DFT results

r2SCAN run on NaBa3Cu2Se3F3 (space group Pmmn), (012) surface finished: ionization potential = 3.40 eV